DFT results

Calculations on the reaction Ru(chd)(CO)3 → Ru(chd)(CO)2* + CO (neutral ligand's displacement; chd = 1,3-cyclohexadiene) on monoclinic HfO₂(-111) with hydroxyl coverages of 2.3 OH/nm² (terminal) and 2.3 OH/nm² (bridging) (1.31 nm² surface cell) with ωB97M-V//r²SCAN+rVV10 (remark: not checked against measurements) yield an energy barrier measured from the adsorbed state of 1.36 eV, a transition-state energy relative to the separated reactants of 0.34 eV, a backward barrier from the adsorbed products of 0.47 eV and a maximum uphill energy along the full pathway through desorption, from any state to any later one of 1.36 eV.
Calculations on the reaction Si3H8 → SiH(SiH3)2* + H* (opening one of the surface's Si-O bonds) on dried amorphous SiO2, with strained, exposed Si and 1.4 free OH per nm² (1.45 nm² cell) with optB88-vdW//r²SCAN+rVV10 (remark: r2SCAN+rVV10 missed its lab check on barriers; one patch of a glass that a learned potential made; the slab has a lower form) yield a reaction barrier from the adsorbed state of 0.54 eV and a transition-state energy relative to the separated reactants of -0.24 eV.
With r²SCAN+rVV10, we obtain for the etch step *MoOCl2 + *Cl → MoOCl3(g) (the Mo is an adatom, and takes Cl from the terrace) on Mo(110) with 3.6 Cl/nm² on the terrace (1.12 nm² surface cell) (remark: not checked against measurements; a higher saddle may lie on the way; the saddle may be that of another motion) a reaction barrier of 0.74 eV.
Calculations on the etch step (*N)2(*NH)SiCl + HF(g) → (*N)2(*NH)SiF + HCl(g) (HF replacing Cl) on β-Si3N4(0001) with 6.0 NH2 and 6.0 NH per nm² (1.50 nm² cell) with HSE06-D3(BJ)//r²SCAN+rVV10 with a ωB97M-V cluster correction (remark: r2SCAN+rVV10 missed its lab check on barriers) yield an activation energy E_a with respect to the adsorbed reactant state of 1.57 eV, a transition-state energy relative to the separated reactants of 1.12 eV and a backward barrier from the surface-bound products of 1.99 eV.
Calculations on the reaction Si(nBu)(OH)3 → C4H11O3Si* + H* (by O-H scission; Si(nBu)(OH)3 = butyltrihydroxysilane) on OH-terminated amorphous Al₂O₃ (7.2 OH nm⁻²) (1.11 nm² supercell) with r²SCAN+rVV10 (remark: this method missed its lab check on barriers; crowded by its periodic images; one patch of a glass that a learned potential made; the slab has a lower form) yield a reaction barrier from the adsorbed state of 0.60 eV and a transition-state energy relative to the separated reactants of -1.44 eV.
With RPBE//r²SCAN+rVV10, we obtain for the reaction SiCl2(g) + H* → SiHCl2* (insertion in a surface bond) at a surface Si atom on biaxially strained H-covered Si(001)-(2×1), ε = −3.0% (2.22 nm² surface cell) (remark: not checked against measurements) an energy barrier measured from the adsorbed state of 0.42 eV, a transition-state energy relative to the separated reactants of 0.81 eV, a backward reaction barrier of 1.86 eV and an overall reaction barrier, maximum energy rise from any state to a subsequent state of 0.81 eV.
Calculations on the reaction CH3* + H* → CH4(g) (recombinative desorption) at two bonded surface atoms (Ga-CH3 and N-H) on otherwise adsorbate-free GaN(10-10) surface (1.32 nm² surface cell) with ωB97M-V//r²SCAN+rVV10 (remark: r2SCAN+rVV10 missed its lab check on barriers) yield an energy barrier of 2.61 eV and a backward barrier from the adsorbed products of 1.14 eV.
Calculations on the reaction C5H14NSi* + H2 → SiMe3(NMe2) + H* at a full inhibitor layer of (dimethylamino)trimethylsilane (bound by SiMe3(NMe2) → SiC5H14N* + ½ H2; 1.9 per nm²) on clean Ru(0001) (1.57 nm² supercell) with r²SCAN+rVV10 (remark: this method missed its lab check on layers' densities and losses; a barrierless path may exist; includes a rearrangement of the surface; the adsorbed molecule has a nearly broken bond) yield a reaction barrier from the adsorbed state of 0.19 eV.